Compound  Symmetry  Case  Theory  Migration barrier for F by vacancies along the easiest path, by HSE06 [eV]
CaBeAsF  P4/nmm  ion: F, by: vacancy, directions: 1  a search for hops corrected in HSE06 (with a learned potential, which alone relaxed some or all structures)  0.39